Cr2CuSe4 [Fd-3m]; LAK; net moment 0.75 μB per atom [measured: saturation moment per atom 0.706 μB (normal spinel)]
Hg4Pb3STe6 [R3m], same cell size and shape as Cd3Hg4STe6; HSE (remark: doubtful: a control may not isolate what it is meant to, or may not be quite as described); computed smallest direct gap 0.454 eV
AuNb [Pnma]; r²SCAN; lowest optical phonon at the zone centre (negative if imaginary) 28.80 cm⁻¹
Sr2CrSbO6 [C2/m], spins parallel; mBEEF; net moment 0.30 μB per atom
ZrHg2Sb [I-4m2], -2.4% biaxial strain in the (001) plane; r²SCAN+SOC; density of states within about 0.2 eV of the Fermi level 0.424 states/eV per atom; mean Fermi velocity 4.988 10⁵ m/s
Co2PtNi [P4/mmm]; r²SCAN+rVV10; net moment 1.27 μB per atom
Pd6VNb [P-6m2]; DFT-LDA; net moment 0.15 μB per atom
InLaCa2S4 [P2/m], +2.4% biaxial strain parallel to (001); GGA-PBEsol; volume 25.0 Å³ per atom